At the HSE06+D3 level, Zn2GeTe4 (I-42m) shows a formation energy of -0.29 eV per atom.
At the r2SCAN level, YZrN₂ (R3̄m) shows a formation energy of -1.98 eV per atom.
According to r2SCAN, Ag₂₄NiP₂₃S₂₄ (Cm) has a formation energy of -0.15 eV per atom.
At the r2SCAN level, AuAl₃₁O₄₈ (R3) shows a formation energy of -3.17 eV per atom.